## Be3MgSiC3 [P21/m], compare: mixture
RPBE results
volume in RPBE: 8.76 Å³ per atom
formation energy in RPBE: -0.077 eV per atom

## β-FeLiPO4
r2SCAN+U results
density: 3.70 g/cm³
energy above competing phases: 12 meV/atom
observed: FeLiPO4 (olivine, Pnma): density = 3.6 g/cm³ (theoretical density)

## LuNaF4 [P4/mmm]
r²SCAN results
calculated band gap: 7.04 eV

## TaSe2 [Pnnm]
PBE results
formation energy: -0.62 eV per atom

## Tl2ZnF8 [C2/m]
r2SCAN+rVV10 results
density: 7.28 g/cm³
energy above competing phases: 26 meV/atom
cohesive energy: 3.41 eV/atom

## GaOs6B3 [P63/mmc]
r²SCAN results
shear modulus: 163 GPa
Young's modulus: 422 GPa

## Al3Tl2K2F13 [P-1]
r2SCAN+rVV10 results
bulk modulus: 39 GPa

## AgYS2 [R3m]
r²SCAN results
formation energy: -1.53 eV per atom

## CdRbAs [P4/nmm]
HSE06 results
calculated least direct gap: 0.89 eV

## PdSiBr8 [P-1]
r2SCAN+rVV10 results
volume: 29.9 Å³ per atom

## CsCl-type GaNi
PBE results
density: 8.58 g/cm³
energy above competing phases: 41 meV/atom
cohesive energy: 4.04 eV/atom
states at Fermi level: 0.44 per eV per atom

## YbAu4 [I4/m]
PBE results
formation energy: -0.49 eV per atom

## Co2La2O5 [Ima2]
r2SCAN+U results
net magnetic moment: 0.00 μB per atom

## InRbCs2Cl6 [Fm-3m]
r2SCAN+rVV10 results
volume: 34.0 Å³ per atom

## B2O3 [C2]
r2SCAN+rVV10 results
formation energy: -2.53 eV per atom
observed: B2O3 (phase not stated): formation enthalpy = -1272.8 kJ/mol (298 K)

## Co3Ta2Si [R-3m]
r²SCAN results
formation energy: -0.39 eV per atom